DFT results

| Crystal | Theory | Remark | Result |
|---|---|---|---|
| F-43m BAs(110) on Pnma LaLuO3(001), fit 2 | r2SCAN+rVV10 with HSE06 band edges | - | valence band offset (film relative to the substrate) 3.64 eV; conduction band offset (film relative to the substrate) -1.16 eV |
| Bi₂O₃(10-1) (P2₁/c) grown on Si₃Ge(110) (P-4m2) [diamond structure (100)] | r2SCAN+rVV10 | - | shortest interatomic distance across the interface 1.58 Å; interfacial dipole shift -0.229 eV |
| junction between MgSe and MgSSe (Se content 87.5%), (001) orientation, at the in-plane lattice constant of MgSe | HSE06 + spin-orbit coupling | - | conduction band offset (second layer relative to the first layer) -0.00299 eV; valence band offset (first layer relative to the second layer) 0.0195 eV; calculated band gap Eg of the first layer 3.52 eV; calculated band gap Eg of the second layer 3.54 eV |
| ZnCN₂(110) (I-42d) with a Be(10-11) (P6₃/mmc) overlayer | r2SCAN+rVV10 with HSE06 band edges | this method failed a lab check: a barrier's change between two metals on one substrate | n-type Schottky barrier height 2.59 eV; p-type Schottky barrier height 2.33 eV |
| CuGaS₂(101) (I-42d) grown on TiS₃(10-1) (P2₁/m) | r2SCAN+rVV10 | - | work of separation per unit area 0.415 J/m²; shortest interatomic distance across the interface 2.23 Å; interfacial dipole shift 0.266 eV |
| film of CuGaS₂(110) (I-42d) on GeS(001) (Pnma) | r2SCAN+rVV10 with HSE06 band edges | - | valence band offset (film relative to the substrate) -0.155 eV; conduction band offset (film relative to the substrate) 0.340 eV |
| Fm-3m Pt(110) on C2/m In2Ge2O7(110) | r2SCAN+rVV10 | this method failed a lab check: work of separation | work of separation per unit area 1.64 J/m² |
| Li(110) (Im-3m) grown on PdSb₂(100) (Pa-3) | r2SCAN+rVV10 | - | work of separation per unit area 1.76 J/m²; shortest interatomic distance across the interface 2.55 Å; contact potential difference V_CPD -1.37 eV |